{"compound": "O vacancy near the HfO2/In-terminated InP(001) interface", "system": "1.2 Å into the amorphous HfO2 from interface 1, the upper cation-terminated (001) face of InP against HfO2, at a site bonded to 2 Hf + 1 In", "method": "TASK", "remark": "one site in one model; a metastable level in HSE06; the same calculation in HSE06 missed its lab check", "transition level above valence band of InP (+1/0) [eV]": 0.81}
{"compound": "In on P's site near the interface of Al2O3 on In-terminated InP(001)", "system": "7.8 Å into the InP from interface 2, the lower cation-terminated (001) face of InP against Al2O3, at a site bonded to 4 In", "method": "HSE", "remark": "one site in one model; this method missed its lab check", "transition level above valence band of InP (+2/+1) [eV]": 0.36, "transition level below conduction band of InP (+2/+1) [eV]": 0.96, "transition level above valence band of amorphous Al2O3 (+2/+1) [eV]": 1.60, "transition level below conduction band of amorphous Al2O3 (+2/+1) [eV]": 3.83, "transition level above valence band of InP (+1/0) [eV]": 0.59, "transition level below conduction band of InP (+1/0) [eV]": 0.73}